Crystal	Space group	Theory	Highest phonon frequency [cm-1]	Highest longitudinal phonon frequency at gamma [cm-1]	Mean phonon frequency [cm-1]	Debye temperature of the mean phonon frequency [K]	Widest phonon gap [cm-1]	Zero point energy [meV/atom]
orthorhombic Sr4N2S	Cmcm	r²SCAN	458	458	184	353	0	34.2